{"formula": "Tl2PbHgSe4", "sg": "I-42m", "xc": "r²SCAN+rVV10", "crystal density [g cm⁻³]": 8.37, "ΔE vs. competing phases [meV per atom]": 88, "energy of cohesion [eV/atom]": 2.75}
{"formula": "Ta4Co3Sn4", "sg": "P-43m", "case": "NM calculation", "xc": "r2SCAN meta-GGA", "crystal density [g cm⁻³]": 11.34, "energy of cohesion [eV/atom]": 5.43, "total DOS at the Fermi energy [per eV per atom]": 0.29}